{"compound": "hexagonal La2O3", "space_group": "P-3m1", "system": "Y on La's site, charge -1, spin 1/2, about Cs symmetry, nucleus: La with 7 O at 2.37 to 2.86 Å, with the most spin", "method": "DD-PBE0 on HSE06 geometries", "remark": "hardly checked against measurements for such a metal; the defect's images may have set the spin's place; the orbital term is left out, and may be large; the isotropic part lacks core polarization", "A_iso(¹³⁹La) [MHz]": -9.27, "anisotropic ¹³⁹La hyperfine coupling constant b (A∥ = a + 2b) [MHz]": 5.16}